First-principles data

Task: estimate the r²SCAN+rVV10 result for an Os adatom on Al(111).
Answer: nearest-neighbor Al distance at the saddle point of the minimum-barrier hop 2.28 Å, adatom z coordinate at the saddle point of the easiest hop, with the clean surface's topmost atom at z = 0 1.38 Å and Hirshfeld spin moment (absolute value) of the diffusing adatom at the top of the lowest hopping barrier 0.00 Bohr magnetons